DFT results

Formula, Symmetry, Functional, Energy of mixing from CdIn2O4 and ZnIn2O4 in the Fd-3m structure [meV/atom]
ZnCdIn4O8, F-43m, DFT (PBE), 9.164